Simulation summary

wurtzite GaN, Gd on the Ga site (Gd_Ga), neutral charge state by DFT (r2SCAN) -> Gd off-site displacement Δr 0.05 angstrom
periclase (MgO), Gd on the Mg site (Gd_Mg), charge state +1 by DFT (r2SCAN) -> Gd off-site displacement Δr 0.00 angstrom
diamond cubic Si, Gd at a substitutional site (Gd_Si), q = +1, Gd displaced from the lattice site after relaxation by DFT (r2SCAN) -> Gd off-site displacement Δr 0.90 angstrom